Crystal	Symmetry	Case	Theory	Remark	Result
amorphous In-Ga oxide (In:Ga = 1:5)	-	H atom (neighbours Ga at 1.54 Å (which has 3 O), Ga at 2.02 Å (5 O); nearest O at 2.32 and 2.46 Å) at an O vacancy holding one H (charge 0; as H on metal; the missing O was bonded to 3 Ga; nearest metals Ga at 1.9 Å, Ga at 1.9 Å, Ga at 2.5 Å, Ga at 3.3 Å and Ga at 3.5 Å)	r²SCAN	not checked against measurements; a learned potential made the glass; this form is never the stable one in HSE06	¹H isotropic hyperfine parameter a 4.8 MHz; smallest-magnitude principal value of the ¹H hyperfine tensor 3.4 MHz; ¹H HFCC (intermediate-magnitude principal component) 3.9 MHz; largest-magnitude eigenvalue of the ¹H hyperfine matrix 7.1 MHz
the reaction SiH2I2* → SiHI2* + H* on Ru/Si-terminated CsCl-type RuSi(110) precovered with 7.2 Cl per nm²	-	0.97 nm² cell	optB88-vdW//rev-vdW-DF2	the same calculation in rev-vdW-DF2 missed its lab check on clean surfaces' barriers; the surface itself rearranges; the layer rearranges into a higher form than its reference, and a lower one may exist; any barrier to entering the layer is left out	transition-state energy referenced to the vapor-phase reactant 0.28 eV
Nb2N	P-31m	Ir migration by the vacancy mechanism, on Nb's site, paired with a vacancy of Nb	RPBE on r²SCAN geometries	not checked against measurements; activation energies built on it missed their lab check	migration barrier within the (001) plane 2.77 eV; upper bound on the migration barrier for three-dimensional diffusion 2.89 eV; highest saddle-point energy for solute jumps, relative to the most stable solute–vacancy pair 2.05 eV
saddle point for the gas-phase SiH(CH3)3 + HBr → SiBr(CH3)3 + H2 protonolysis reaction	-	on the S = 0 spin surface	ωB97X-D3(BJ)	-	Si-H distance (breaking bond) 1.79 Å; Si–H Mayer BO (bond being broken) 0.32; H-Br distance (breaking bond) 1.99 Å; H–Br Mayer BO (bond being broken) 0.19; r_Si–Br (forming bond) 2.82 Å; Mayer bond order of the developing silicon–bromine bond 0.47